First-principles data

Formula; Space group; System; observed; Functional; Result
Ga7Se10; C2, No. 5; -; -; derived from HSE06, and from the study of doping limits (r2SCAN+rVV10, against HSE06's band edges); span between the two doping limits 1.40 eV
Ho2S3; R-3c, No. 167; -; -; HSE06; formation energy -2.30 eV/atom
Rb2O; R-3m, No. 166; -; -; HSE06+D3; net magnetic moment 0.00 μB/atom
fergusonite NbLaO4; -; -; -; r²SCAN; "electronic permittivity 4.41; lowest optical vibration at Γ 92 cm⁻¹; highest vibration at Γ, with the longitudinal shift 827 cm⁻¹; mean frequency of the polar vibrations 119 cm⁻¹"
(101)-oriented Zr7N9 surface; C2/m, No. 12; -; -; r²SCAN; surface energy 2.00 J/m2
RhAsSe; P213, No. 198; -; RhAsSe (pyrite type, Pa-3): density = 8.16 g/cm³ (298 K, X-ray density); r2SCAN+rVV10; "density 8.09 g/cm³; energy above competing phases 10 meV/atom; cohesive energy 4.53 eV/atom"
Ga2Al2Ge4TeSe3; R3m; start: r²SCAN; -; G0W0@r2SCAN; "least direct gap by G0W0 from r2SCAN 1.38 eV; excess of the least direct gap over the band gap by G0W0 from r2SCAN 0.00 eV"
TaNaO3; R-3c, No. 167; -; TaNaO3 (orthorhombic perovskite, Pnma): band gap = 4.0 eV; r2SCAN+U; calculated least direct gap 3.26 eV
ordered K0.5Na0.5BTeO5; Pna21, No. 33; -; -; HSE06; calculated least direct gap 4.31 eV
Pd4Ni5; I4/mmm, No. 139; -; -; r²SCAN; formation energy 0.02 eV/atom
Sc6AuNaI12; R-3, No. 148; -; -; HSE06; calculated least direct gap 1.29 eV
PbAu2Ca6Cs2Sb3; P4mm, No. 99; -; -; r2SCAN+rVV10; net magnetic moment 0.00 μB/atom